DFT results

Hg₄SSeTe₂ (space group P3m1), +2.4% uniaxial strain along [0001], other dimensions held by DFT (r2SCAN) -> average nearest-neighbor distance ⟨dNN⟩ 2.725 angstrom, shortest center-to-vertex distance in the Se coordination polyhedron 2.711 angstrom, longest Se bond length in the first coordination shell 2.738 angstrom